Computed values

RbHgAlF₆ (P312, trigonal); r²SCAN (remark: without LO-TO splitting); top zone-centre optical mode: 561 cm⁻¹
anatase titanium(IV) oxide, biaxially strained by +1% in the (100) plane; GFN1-xTB (tight binding); elastic strain energy: 0.698 meV atom⁻¹; half-trace of the in-plane stress tensor (compression negative): 1.071 GPa
NaSbSe₂ (R-3m, rhombohedral), biaxially strained by -0.75% in the (11-20) plane; HSE; computed lowest direct band-gap energy E_dir: 1.423 eV; elastic strain energy: 0.738 meV atom⁻¹; half-trace of the in-plane stress tensor (compression negative): -0.619 GPa; vs experimental value: unstrained NaSbSe2 (Fm-3m): band gap 1.3 eV (298 K, approximate)
Nb₃V₂Ge (Cmmm, orthorhombic); r²SCAN; formation enthalpy: -0.15 eV/atom